First-principles data

PbSe6Sn2Sr in P4/mmm by DFT-LDA -> D(E) averaged from about 0.2 eV below to about 0.2 eV above EF 0.431 states/eV per atom
InPO4 (indium phosphate) in Pnma by r2SCAN meta-GGA -> formation energy per atom -2.29 eV per atom
BiSbSe3 in R3m by PBE+D3(BJ) (remark: without LO-TO splitting) -> highest-frequency Γ mode without LO–TO splitting 194 cm-1
N4NbTi3 in R-3m, +1.5% biaxial strain in the (0001) plane by DFT (PBEsol) -> atomic volume 9.8 A^3/atom